Relaxed structures from a DFT study of interstitial O near the interface of Al2O3 on Ge(001)

They can include metastable forms and reference structures, such as a clean host or a free molecule. Learned potentials proposed many of the starting structures, and made any amorphous part.

A periodic cell (Al52Ge96H4O91), relaxed in r2SCAN:
243
Lattice="11.3521 0 0 0 11.3521 0 0.9681 0.4424 29.8057" pbc="T T T"
O 8.445 8.698 0.053
Ge 2.076 2.009 0.418
Ge 5.032 10.547 0.427
Ge 4.827 4.604 0.606
Ge 7.503 1.399 0.685
Ge 10.591 4.842 0.744
Ge 1.074 6.509 0.785
Ge 7.198 7.114 0.826
Ge 9.788 9.602 0.788
O 6.04 5.772 1.253
Ge 3.332 0.334 1.849
Ge 0.318 2.994 1.92
Ge 6.048 2.926 2.007
Ge 3.069 5.732 1.996
Ge 5.892 8.801 1.984
Ge 8.892 5.869 2.128
Ge 0.247 8.472 2.066
Ge 8.819 11.371 2.201
Ge 1.771 10.128 3.189
Ge 4.477 7.276 3.311
Ge 10.296 1.547 3.387
Ge 7.42 4.4 3.396
Ge 4.629 1.577 3.476
Ge 1.746 4.299 3.464
Ge 7.341 10.015 3.541
Ge 10.22 7.236 3.624
Ge 0.378 0.119 4.785
Ge 8.838 2.97 4.836
Ge 5.949 5.854 4.772
Ge 3.093 8.69 4.773
Ge 5.985 0.14 4.935
Ge 3.173 2.95 4.913
Ge 0.334 5.747 4.907
Ge 8.787 8.647 4.987
Ge 4.584 4.43 6.249
Ge 1.72 7.25 6.247
Ge 1.746 1.52 6.285
Ge 7.436 1.561 6.29
Ge 10.247 4.355 6.287
Ge 7.351 7.194 6.302
Ge 4.522 10.055 6.252
Ge 10.266 10.102 6.26
Ge 8.852 0.147 7.716
Ge 0.312 2.952 7.704
Ge 5.989 2.994 7.687
Ge 3.15 5.831 7.679
Ge 8.818 5.784 7.694
Ge 0.289 8.644 7.69
Ge 5.946 8.653 7.693
Ge 3.152 11.461 7.714
Ge 4.576 1.551 9.108
Ge 10.251 1.562 9.134
Ge 1.73 4.397 9.101
Ge 7.419 4.378 9.11
Ge 4.547 7.24 9.105
Ge 10.22 7.218 9.119
Ge 1.712 10.056 9.091
Ge 7.395 10.066 9.101
Ge 3.113 2.938 10.529
Ge 8.816 2.964 10.55
Ge 5.999 5.825 10.479
Ge 11.661 5.81 10.549
Ge 3.108 8.641 10.51
Ge 8.793 8.644 10.545
Ge 11.684 11.489 10.515
Ge 6.018 0.16 10.552
Ge 4.577 4.394 11.832
Ge 4.519 10.078 11.876
Ge 10.238 10.111 11.89
Ge 1.702 1.52 12.008
Ge 7.446 1.559 12.021
Ge 10.265 4.344 11.955
Ge 7.358 7.212 11.963
Ge 1.707 7.268 11.976
Ge 5.946 3.039 13.322
Ge 3.184 5.776 13.263
Ge 8.84 5.781 13.331
Ge 5.874 8.669 13.313
Ge 11.63 8.763 13.36
Ge 3.15 11.429 13.403
Ge 8.96 11.513 13.426
Ge 11.566 2.863 13.464
Ge 1.811 4.312 14.642
Ge 7.36 10.091 14.605
Ge 4.659 1.488 14.734
Ge 10.201 7.305 14.692
Ge 7.463 4.329 14.776
Ge 4.475 7.211 14.758
Ge 1.642 10.154 14.918
Ge 10.132 1.634 15.147
Ge 11.769 5.874 15.836
Ge 6.453 0.484 15.993
Ge 6.266 6.062 15.99
Ge 8.561 8.578 16.03
Ge 3.114 2.791 16.106
Ge 2.769 8.358 16.16
Ge 7.912 2.482 16.387
Ge 0.57 0.447 16.571
O 7.474 7.238 16.663
O 1.495 7.055 16.827
H 11.041 5.175 16.997
O 1.77 1.912 17.085
O 6.374 3.141 17.364
O 9.097 9.514 17.373
H 5.952 11.535 17.394
O 3.575 9.137 17.461
O 3.587 3.55 17.642
O 5.776 5.853 17.714
O 8.699 2.322 18.055
O 11.706 11.001 18.08
O 6.464 9.149 18.179
Al 5.242 4.229 18.398
Al 1.833 3.15 18.575
Al 0.995 6.756 18.598
Al 6.587 7.352 18.553
Al 4.775 9.178 18.687
O 1.688 5.085 18.8
Al 7.044 2.41 18.983
O 11.401 3.058 18.973
Al 8.35 9.371 18.985
O 5.775 1.267 19.192
O 1.269 8.332 19.179
O 10.748 6.204 19.32
O 8.137 7.577 19.374
Al 11.694 9.783 19.387
Al 9.86 2.213 19.541
O 5.048 7.679 19.572
O 6.592 3.952 19.716
O 4.357 4.777 19.823
O 10.059 9.161 19.825
O 4.446 10.4 19.916
Al 11.188 4.575 20.033
O 7.698 10.654 20.034
O 2.486 3.006 20.22
Al 6.014 11.293 20.212
O 8.097 1.888 20.348
Al 2.704 4.922 20.335
Al 9.784 7.432 20.321
O 10.252 0.689 20.545
O 9.758 3.734 20.679
O 1.347 10.702 20.688
Al 5.617 4.421 21.138
O 2.946 6.575 21.074
Al 3.085 10.48 21.081
O 1.052 4.963 21.274
Al 4.518 7.499 21.271
Al 8.525 11.657 21.355
Al 8.404 3.112 21.617
Al 11.605 0.443 21.654
O 5.648 6.124 21.686
O 11.159 7.376 21.71
O 8.769 6.966 21.793
Al 2.712 2.39 21.874
Al 1.389 6.611 21.925
O 3.442 0.655 22.003
O 3.496 8.992 21.988
O 6.266 11.538 21.977
O 4.552 3.298 22.056
O 6.24 8.512 22.092
O 0.954 1.897 22.319
O 7.245 4.204 22.327
Al 7.068 6.976 22.269
O 8.815 1.661 22.572
O 8.489 10.33 22.672
Al 4.903 0.601 23.048
Al 10.021 7.095 23.046
Al 6.752 9.856 23.116
O 11.258 10.889 23.151
O 2.564 3.249 23.497
O 1.715 6.693 23.583
Al 3.829 9.07 23.747
Al 4.286 3.453 23.814
O 5.095 10.372 23.839
O 7.41 6.435 23.929
Al 9.75 10.243 23.976
Al 0.887 2.691 24.06
Al 7.104 4.584 24.095
O 10.37 5.776 24.212
O 9.982 8.447 24.164
O 4.82 1.82 24.302
Al 8.856 1.828 24.288
O 4.413 7.588 24.338
O 10.282 2.887 24.427
O 5.295 4.774 24.503
O 7.369 2.761 24.562
O 2.568 10.018 24.631
Al 1.029 10.92 24.565
Al 12.116 5.922 24.718
O 7.125 9.116 24.827
O 9.012 11.561 24.994
O 1.304 1.236 25.066
O 0.85 4.238 25.178
Al 9.926 4.397 25.389
Al 4.858 6.335 25.408
Al 7.645 7.464 25.355
O 11.187 10.066 25.571
O 8.145 4.711 25.669
Al 10.69 8.251 25.941
Al 5.166 1.452 26.045
O 12 6.99 26.12
O 6.568 11.711 26.169
Al 7.289 3.237 26.327
Al 6.419 9.956 26.282
O 6.307 6.887 26.401
O 9.03 7.646 26.409
Al 3.224 10.147 26.358
O 3.707 0.575 26.453
O 2.737 3.116 26.675
O 3.726 5.88 26.691
Al 8.381 11.664 26.733
Al 2.122 1.449 26.798
O 5.648 2.953 26.792
O 8.493 2.137 26.92
O 4.862 9.597 26.947
Al 0.907 3.84 26.958
O 10.434 4.046 27.047
O 2.737 8.51 26.963
Al 2.124 6.831 27.25
O 1.675 10.956 27.222
O 7.907 9.952 27.334
Al 11.247 10.561 27.425
O 11.92 2.168 27.5
O 9.972 11.738 27.579
Al 3.444 4.363 27.669
O 10.711 8.896 27.653
Al 10.13 2.271 27.754
O 1.725 5.119 27.857
Al 8.979 8.66 28.007
Al 6.362 6.793 28.189
Al 3.883 8.611 28.416
O 6.083 5.132 28.69
O 7.969 7.396 28.824
H 5.569 10.511 28.872
O 2.577 1.321 28.965
O 2.551 7.32 28.969
O 5.253 7.778 29.025
Al 2.11 11.004 28.995
H 10.957 5 29.188
O 11.746 10.759 29.306
O 9.61 2.59 29.437
O 3.809 3.792 29.357
O 3.296 9.906 29.46
O 7.319 0.747 29.693

A periodic cell (Al52Ge96H4O91, charge +1, net moment 1 μB), relaxed in r2SCAN:
243
Lattice="11.3521 0 0 0 11.3521 0 0.9681 0.4424 29.8057" pbc="T T T"
O 8.456 8.595 0.047
Ge 3.984 4.424 0.331
Ge 4.993 10.578 0.396
Ge 1.962 1.865 0.587
Ge 7.572 1.326 0.7
O 5.558 3.78 0.722
Ge 10.575 4.822 0.699
Ge 1.032 6.516 0.782
Ge 7.358 7.299 0.775
Ge 9.83 9.559 0.838
Ge 3.327 0.273 1.903
Ge 0.225 2.973 1.944
Ge 5.783 8.744 1.909
Ge 6.242 2.837 2.085
Ge 2.937 5.747 2.079
Ge 8.833 5.799 2.088
Ge 0.233 8.422 2.07
Ge 8.798 11.28 2.187
Ge 1.755 10.08 3.224
Ge 4.464 7.227 3.338
Ge 10.25 1.483 3.411
Ge 4.617 1.584 3.482
Ge 1.666 4.236 3.513
Ge 7.442 4.39 3.499
Ge 7.283 9.933 3.515
Ge 10.158 7.196 3.608
Ge 0.363 0.091 4.788
Ge 5.937 5.829 4.804
Ge 3.073 8.644 4.778
Ge 5.961 0.102 4.893
Ge 3.148 2.919 4.917
Ge 8.843 2.918 4.871
Ge 0.268 5.72 4.902
Ge 8.744 8.617 4.967
Ge 1.684 7.21 6.244
Ge 4.511 10.026 6.245
Ge 10.236 10.071 6.248
Ge 1.73 1.487 6.296
Ge 7.399 1.516 6.288
Ge 10.231 4.322 6.319
Ge 4.55 4.401 6.261
Ge 7.337 7.178 6.323
Ge 8.832 0.12 7.703
Ge 0.306 2.922 7.712
Ge 5.966 2.961 7.677
Ge 3.123 5.81 7.675
Ge 8.792 5.754 7.701
Ge 0.264 8.62 7.673
Ge 5.929 8.636 7.694
Ge 3.138 11.427 7.705
Ge 4.557 1.522 9.103
Ge 10.232 1.535 9.129
Ge 7.393 4.347 9.11
Ge 1.72 4.373 9.105
Ge 4.527 7.221 9.1
Ge 10.203 7.197 9.112
Ge 1.693 10.027 9.082
Ge 7.379 10.048 9.099
Ge 3.11 2.921 10.524
Ge 8.801 2.94 10.544
Ge 5.979 5.803 10.475
Ge 11.65 5.795 10.539
Ge 3.091 8.623 10.506
Ge 8.781 8.627 10.536
Ge 6 11.493 10.546
Ge 11.671 11.468 10.507
Ge 4.568 4.376 11.837
Ge 10.253 4.331 11.94
Ge 4.503 10.061 11.873
Ge 10.23 10.089 11.884
Ge 1.699 1.501 11.991
Ge 7.429 1.539 12.013
Ge 1.697 7.248 11.97
Ge 7.343 7.199 11.951
Ge 5.942 3.021 13.327
Ge 3.174 5.763 13.266
Ge 8.838 5.776 13.32
Ge 5.867 8.657 13.313
Ge 11.57 2.86 13.444
Ge 11.619 8.745 13.356
Ge 3.141 11.424 13.404
Ge 8.941 11.492 13.417
Ge 1.804 4.303 14.646
Ge 7.355 10.073 14.613
Ge 4.653 1.475 14.743
Ge 10.197 7.291 14.694
Ge 7.467 4.325 14.759
Ge 4.471 7.199 14.752
Ge 1.633 10.141 14.901
Ge 10.143 1.617 15.098
Ge 11.763 5.865 15.845
Ge 6.437 0.454 16.005
Ge 6.274 6.058 16.003
Ge 8.566 8.568 16.038
Ge 3.113 2.79 16.109
Ge 2.764 8.351 16.171
Ge 7.863 2.478 16.409
Ge 0.58 0.457 16.584
O 7.48 7.229 16.672
O 1.49 7.056 16.828
H 11.041 5.173 17.011
O 1.769 1.913 17.092
O 6.37 3.152 17.363
O 9.105 9.508 17.376
H 5.929 11.529 17.409
O 3.58 9.135 17.459
O 3.583 3.556 17.645
O 5.769 5.859 17.722
O 8.698 2.328 18.05
O 11.699 11.016 18.085
O 6.469 9.15 18.179
Al 5.233 4.239 18.406
Al 1.839 3.169 18.581
Al 0.994 6.773 18.603
Al 6.585 7.357 18.572
Al 4.778 9.186 18.689
O 1.693 5.104 18.81
Al 7.052 2.429 18.998
O 11.407 3.077 18.969
Al 8.351 9.378 18.988
O 5.78 1.292 19.193
O 1.272 8.352 19.174
O 10.752 6.221 19.328
O 8.136 7.586 19.391
Al 11.692 9.798 19.396
Al 9.871 2.229 19.54
O 5.048 7.693 19.584
O 6.594 3.974 19.708
O 4.357 4.785 19.834
O 10.059 9.174 19.832
O 4.453 10.427 19.899
Al 11.199 4.594 20.039
O 7.704 10.674 20.025
O 2.484 3.025 20.227
Al 6.022 11.312 20.204
Al 2.706 4.946 20.347
Al 9.79 7.446 20.331
O 8.107 1.909 20.355
O 10.26 0.704 20.541
O 9.775 3.746 20.683
O 1.349 10.728 20.686
Al 5.628 4.432 21.14
O 2.96 6.594 21.093
Al 3.091 10.516 21.062
O 1.059 4.989 21.285
Al 4.53 7.523 21.294
Al 8.534 0.32 21.351
Al 8.431 3.122 21.629
Al 11.608 0.462 21.659
O 5.663 6.136 21.681
O 11.172 7.401 21.717
O 8.787 6.967 21.806
Al 2.713 2.403 21.874
Al 1.401 6.638 21.936
O 3.454 0.679 22
O 3.499 9.037 21.969
O 6.282 11.563 21.969
O 4.578 3.288 22.057
O 6.258 8.533 22.074
O 0.961 1.912 22.332
O 7.265 4.214 22.322
Al 7.081 6.993 22.257
O 8.851 1.67 22.577
O 8.497 10.343 22.666
Al 4.922 0.645 23.04
Al 10.044 7.098 23.054
Al 6.757 9.879 23.101
O 11.266 10.905 23.159
O 2.574 3.275 23.491
O 1.722 6.733 23.595
Al 3.835 9.132 23.719
Al 4.295 3.465 23.805
O 5.112 10.415 23.834
O 7.396 6.443 23.925
Al 9.754 10.251 23.966
Al 0.903 2.711 24.073
Al 7.12 4.591 24.084
O 10.405 5.786 24.228
O 4.46 7.632 24.207
O 9.975 8.455 24.171
O 4.824 1.84 24.324
Al 8.887 1.835 24.293
O 10.308 2.903 24.448
O 7.387 2.761 24.547
O 5.309 4.784 24.477
O 2.582 10.043 24.642
Al 1.036 10.939 24.573
Al 0.806 5.929 24.736
O 7.12 9.135 24.823
O 9.02 11.561 24.997
O 1.332 1.255 25.072
O 0.893 4.249 25.21
Al 4.827 6.373 25.285
Al 7.603 7.474 25.339
Al 9.958 4.416 25.413
O 11.205 10.059 25.574
O 8.163 4.715 25.665
Al 10.679 8.24 25.924
Al 5.17 1.485 26.07
O 11.994 6.995 26.141
O 6.577 11.74 26.2
Al 7.324 3.229 26.297
Al 6.408 9.983 26.269
O 3.575 5.939 26.429
O 6.242 6.91 26.382
O 8.998 7.597 26.388
Al 3.222 10.173 26.368
O 3.72 0.596 26.495
O 2.817 3.14 26.727
Al 8.396 11.67 26.739
Al 2.139 1.479 26.8
O 5.685 2.996 26.807
O 8.535 2.15 26.899
O 4.855 9.602 26.931
Al 0.975 3.879 27
O 2.708 8.564 27.018
O 10.477 4.085 27.075
Al 2.135 6.861 27.235
O 1.662 10.984 27.228
O 7.893 9.932 27.334
Al 11.233 10.54 27.414
O 11.953 2.201 27.496
Al 3.599 4.475 27.571
O 10.646 8.883 27.633
O 9.987 11.743 27.578
Al 10.163 2.286 27.756
O 1.831 5.138 27.909
Al 8.92 8.584 27.933
Al 6.187 6.858 28.163
O 5.206 5.348 28.44
Al 3.852 8.661 28.472
O 7.886 7.291 28.842
H 5.508 10.612 28.825
O 2.511 1.312 29.032
O 2.622 7.299 28.985
Al 2.065 10.997 28.999
H 10.943 4.975 29.142
O 5.296 7.953 29.105
O 11.711 10.69 29.296
O 9.64 2.568 29.44
O 3.787 3.637 29.471
O 3.259 9.934 29.519
O 7.308 0.757 29.694

A periodic cell (Al52Ge96H4O91, charge -1, net moment 1 μB), relaxed in r2SCAN:
243
Lattice="11.3521 0 0 0 11.3521 0 0.9681 0.4424 29.8057" pbc="T T T"
O 8.406 8.706 0.033
O 5.856 5.478 0.334
Ge 4.972 10.501 0.383
Ge 4.329 4.353 0.455
Ge 1.98 1.856 0.593
Ge 7.429 1.399 0.664
Ge 10.556 4.807 0.696
Ge 7.023 6.872 0.687
Ge 1.022 6.508 0.78
Ge 9.731 9.602 0.765
Ge 5.815 8.653 1.836
Ge 3.28 0.197 1.9
Ge 0.205 2.947 1.931
Ge 5.862 2.908 1.877
Ge 2.968 5.69 2.025
Ge 8.764 5.764 2.037
Ge 0.135 8.433 2.045
Ge 8.728 11.346 2.164
Ge 1.676 10.045 3.208
Ge 7.276 4.325 3.336
Ge 4.393 7.242 3.297
Ge 10.187 1.502 3.393
Ge 7.244 9.917 3.446
Ge 4.559 1.532 3.46
Ge 1.643 4.248 3.472
Ge 10.079 7.166 3.557
Ge 5.868 5.81 4.739
Ge 0.295 0.082 4.77
Ge 8.712 2.919 4.798
Ge 3.009 8.631 4.77
Ge 3.094 2.896 4.89
Ge 0.21 5.705 4.864
Ge 8.693 8.603 4.931
Ge 5.916 11.413 4.867
Ge 4.502 4.384 6.225
Ge 1.623 7.188 6.224
Ge 4.45 10.012 6.228
Ge 10.181 10.049 6.227
Ge 1.668 1.477 6.274
Ge 7.34 1.492 6.259
Ge 10.135 4.314 6.254
Ge 7.275 7.156 6.273
Ge 5.914 2.946 7.654
Ge 11.575 2.917 7.668
Ge 3.071 5.787 7.652
Ge 8.738 5.751 7.671
Ge 5.876 8.615 7.666
Ge 11.566 8.605 7.662
Ge 3.084 11.421 7.69
Ge 8.782 11.457 7.684
Ge 4.506 1.515 9.093
Ge 10.183 1.522 9.112
Ge 7.347 4.336 9.086
Ge 1.652 4.358 9.078
Ge 4.476 7.203 9.08
Ge 10.151 7.183 9.101
Ge 1.645 10.017 9.072
Ge 7.33 10.03 9.081
Ge 3.045 2.909 10.507
Ge 8.759 2.934 10.526
Ge 5.936 5.794 10.454
Ge 11.605 5.784 10.531
Ge 3.052 8.613 10.489
Ge 8.737 8.617 10.526
Ge 5.962 11.485 10.532
Ge 11.626 11.46 10.495
Ge 4.516 4.367 11.814
Ge 10.21 4.319 11.94
Ge 7.305 7.184 11.944
Ge 4.468 10.052 11.862
Ge 10.186 10.084 11.881
Ge 1.645 1.493 11.998
Ge 7.395 1.536 12.007
Ge 1.658 7.244 11.964
Ge 5.903 3.028 13.302
Ge 3.142 5.76 13.253
Ge 8.794 5.761 13.316
Ge 5.835 8.649 13.298
Ge 11.594 8.747 13.35
Ge 3.109 11.414 13.389
Ge 8.914 11.493 13.414
Ge 11.522 2.849 13.455
Ge 1.773 4.299 14.641
Ge 7.319 10.074 14.605
Ge 4.627 1.478 14.718
Ge 10.165 7.287 14.679
Ge 7.425 4.309 14.769
Ge 4.447 7.19 14.752
Ge 1.615 10.142 14.918
Ge 10.102 1.609 15.146
Ge 11.741 5.872 15.839
Ge 6.424 0.483 15.985
Ge 6.248 6.055 15.99
Ge 8.542 8.57 16.024
Ge 3.098 2.788 16.1
Ge 2.763 8.355 16.156
Ge 7.915 2.467 16.379
Ge 0.559 0.444 16.571
O 7.464 7.227 16.669
O 1.474 7.058 16.822
H 11.022 5.181 17.009
O 1.766 1.908 17.091
O 6.389 3.152 17.367
O 9.106 9.498 17.365
H 5.903 11.523 17.376
O 3.593 9.119 17.455
O 3.588 3.547 17.637
O 5.764 5.859 17.719
O 8.714 2.328 18.055
O 11.708 11.004 18.086
O 6.481 9.153 18.18
Al 5.254 4.229 18.399
Al 1.853 3.156 18.581
Al 1.004 6.768 18.598
Al 6.601 7.355 18.557
Al 4.79 9.183 18.686
O 1.707 5.099 18.805
Al 7.071 2.429 18.986
O 11.423 3.069 18.981
Al 8.371 9.373 18.986
O 5.803 1.284 19.185
O 1.289 8.343 19.179
O 10.764 6.212 19.327
O 8.151 7.58 19.384
Al 11.715 9.794 19.398
Al 9.88 2.222 19.548
O 5.068 7.693 19.585
O 6.615 3.972 19.712
O 4.378 4.781 19.829
O 10.079 9.164 19.826
O 4.473 10.417 19.91
Al 11.215 4.588 20.041
O 7.728 10.666 20.028
O 2.509 3.019 20.227
Al 6.046 11.309 20.201
Al 2.726 4.941 20.337
Al 9.804 7.439 20.335
O 8.121 1.91 20.359
O 10.277 0.705 20.556
O 9.787 3.749 20.686
O 1.378 10.725 20.692
Al 5.65 4.439 21.14
O 2.977 6.592 21.08
Al 3.119 10.508 21.087
O 1.082 4.98 21.28
Al 4.548 7.519 21.29
Al 8.521 0.324 21.377
Al 8.44 3.127 21.632
Al 11.637 0.474 21.662
O 5.678 6.141 21.692
O 11.192 7.386 21.708
O 8.804 6.974 21.817
Al 2.75 2.409 21.884
Al 1.421 6.629 21.931
O 3.495 0.68 22.004
O 3.531 9.022 21.992
O 6.333 11.599 21.954
O 4.598 3.303 22.062
O 6.287 8.528 22.094
O 1.003 1.917 22.339
O 7.284 4.236 22.319
Al 7.1 6.986 22.29
O 8.873 1.681 22.581
O 8.521 10.338 22.689
Al 4.973 0.645 23.036
Al 10.072 7.105 23.063
Al 6.801 9.837 23.157
O 11.316 10.926 23.166
O 2.61 3.281 23.504
O 1.761 6.723 23.585
Al 4.332 3.473 23.821
Al 3.879 9.116 23.752
O 5.155 10.41 23.814
O 7.429 6.451 23.955
Al 9.814 10.258 23.97
Al 0.944 2.721 24.098
Al 7.145 4.61 24.092
O 10.447 5.786 24.221
O 10.066 8.475 24.15
O 4.866 1.842 24.317
Al 8.931 1.852 24.3
O 4.492 7.628 24.294
O 10.356 2.917 24.438
O 7.427 2.786 24.521
O 5.335 4.788 24.505
O 2.626 10.067 24.642
Al 1.083 10.972 24.591
Al 0.846 5.941 24.744
O 7.133 9.091 24.861
O 9.075 11.572 24.979
O 1.372 1.283 25.109
O 0.933 4.262 25.234
Al 10.004 4.425 25.412
Al 4.855 6.364 25.391
Al 7.619 7.428 25.433
O 11.242 10.093 25.577
O 8.211 4.725 25.663
Al 10.718 8.27 25.935
Al 5.227 1.471 26.063
O 12.026 7.012 26.135
O 6.627 11.726 26.146
Al 7.373 3.232 26.276
Al 6.461 9.973 26.303
O 9.064 7.669 26.379
Al 3.259 10.196 26.376
O 3.759 0.622 26.495
O 3.57 5.938 26.502
O 6.282 6.819 26.477
Al 8.446 11.672 26.711
O 8.6 2.151 26.827
O 5.773 2.944 26.817
O 2.841 3.179 26.824
Al 2.197 1.507 26.888
O 4.887 9.631 26.926
Al 1.006 3.893 27.032
O 2.742 8.576 27.003
O 10.503 4.088 27.076
O 1.71 10.994 27.238
Al 2.141 6.879 27.252
O 7.959 9.989 27.323
Al 11.285 10.572 27.426
O 11.977 2.217 27.543
O 10.027 0.412 27.574
O 10.737 8.911 27.645
Al 3.579 4.51 27.745
Al 10.184 2.295 27.758
O 1.8 5.168 27.972
Al 9.003 8.685 28.007
Al 6.261 6.699 28.344
O 5.168 5.204 28.483
Al 3.881 8.651 28.454
O 7.969 7.407 28.69
H 5.489 10.6 28.796
O 2.576 1.306 29.002
O 2.582 7.346 28.989
Al 2.1 10.994 29.016
H 10.917 4.949 29.145
O 5.298 7.922 29.059
O 11.744 10.753 29.311
O 9.54 2.59 29.407
O 3.292 9.924 29.519
O 3.788 3.66 29.611
O 7.27 0.712 29.681
